We ran r2SCAN with half a core hole on an O atom (neighbours Ga at 1.89 Å (which has 4 O), Ga at 1.92 Å (4 O), In at 2.25 Å (5 O), In at 2.53 Å (5 O); 2.51 Å from the defect) at an O vacancy (charge +2; the missing O was bonded to 1 In and 3 Ga; nearest metals In at 2.0 Å, Ga at 2.2 Å, Ga at 2.4 Å, Ga at 2.8 Å and Ga at 3.3 Å) in amorphous indium-gallium oxide (1:5 In:Ga) (1 eV broadening, energies calibrated against the measured ZnO peak) (remark: such values missed their lab check; a learned potential made the glass; includes a lasting rearrangement of the glass) and found that its onset energy of the oxygen K-edge NEXAFS spectrum at the 0.25 Mb level is 532.22 eV, its normalized first moment of the O K-edge XAS spectrum over 528–548 eV is 538.73 eV, its energy of the 1st of 4 peaks in the oxygen K-edge X-ray absorption spectrum is 533.9 eV, its energy of the 2nd of 4 maxima in the oxygen K-edge X-ray absorption spectrum is 537.1 eV, its hν at O K-edge XAS peak 3 of 4 is 539.9 eV and its energy of the 4th of 4 peaks in the oxygen K-edge X-ray absorption spectrum is 542.4 eV. When an O atom (neighbours Ga at 1.92 Å (which has 5 O), Zn at 1.97 Å (3 O), In at 2.30 Å (5 O), In at 2.37 Å (6 O); 3.67 Å from the defect) at an O vacancy (charge +2; the missing O was bonded to 1 In, 1 Ga and 1 Zn; nearest metals Zn at 2.3 Å, Zn at 2.8 Å, Ga at 3.0 Å, Ga at 3.0 Å and In at 3.2 Å) in amorphous phase of InGaZnO4 (3 K/ps quench) (1 eV broadening, energies calibrated against the measured ZnO peak) is calculated with LAK with a full core hole on r2SCAN geometries (remark: such values missed their lab check; a learned potential made the glass), the onset energy of the oxygen K-edge NEXAFS spectrum at the 0.25 Mb level is 532.10 eV, the normalized first moment of the O K-edge XAS spectrum over 528–548 eV is 538.14 eV, the energy of the 1st of 3 peaks in the oxygen K-edge X-ray absorption spectrum is 534.4 eV, the energy of the 2nd of 3 maxima in the oxygen K-edge X-ray absorption spectrum is 537.7 eV and the hν at O K-edge XAS peak 3 of 3 is 545.5 eV.